1. 4H-ZnSe in P6_3mc, initial structure: P63mc, variant 2: SevenNet-l3i5 (machine-learned potential) total energy with respect to the P63mc structure (form 1) 2.80 meV/atom
2. ZnTe: PBEsol+D3 total energy with respect to the P63mc structure (form 1) -2.49 meV/atom